DFT results

r²SCAN gives the (100) surface of NbV2Mn6 (Fmmm) a specific surface energy of 1.91 J m-2.

r2SCAN+U predicts that double perovskite Ca2FeOsO6(0 1 1) surface (remark: may be polar) has a specific surface energy of 1.39 J m-2.

r²SCAN predicts that monoclinic AgAlF5(1 1 0) surface (#15) (remark: perhaps lowered by a distortion) has a specific surface energy of 0.55 J m-2.

r²SCAN predicts that orthorhombic CoNi4Pt(1 1 1) surface (#65) has a specific surface energy of 2.26 J m-2.

r2SCAN+U+rVV10 predicts that the (10-11) surface of Rb4MnCl6 (R-3c) has a specific surface energy of 0.31 J m-2.

r²SCAN predicts that tetragonal KBaAuTe(1 0 0) surface (#129) has a specific surface energy of 0.35 J m-2.

r²SCAN gives rhombohedral Pd3S2(10-11) surface (#155) a specific surface energy of 0.61 J m-2.

r²SCAN predicts that orthorhombic BaBi2O5(0 0 1) surface (#63) has a specific surface energy of 0.57 J m-2.

r2SCAN+rVV10 gives the (001) surface of NaSrMgBiTe (P4/nmm) a specific surface energy of 0.33 J m-2.

r2SCAN+rVV10 predicts that monoclinic AgMn2GaTe4(0 0 1) surface (#5) has a specific surface energy of 0.15 J m-2.

r²SCAN predicts that the (102) surface of Co4NiIr5 (Amm2) has a specific surface energy of 2.58 J m-2.

r²SCAN gives tetragonal Zr2SnO2(1 0 2) surface (#139) a specific surface energy of 1.06 J m-2.

r²SCAN gives tetragonal K5TbCu8F32(1 1 0) surface (#89) (remark: may be polar) a specific surface energy of 0.27 J m-2.

r²SCAN gives cubic TiFeIrSi(1 1 0) surface (#216) a specific surface energy of 2.05 J m-2.

r²SCAN gives the (310) surface of W2MnB2 (P4/mbm) a specific surface energy of 3.35 J m-2.

r²SCAN predicts that tetragonal BaCdOS(1 1 0) surface (#119) (remark: may be polar) has a specific surface energy of 0.98 J m-2.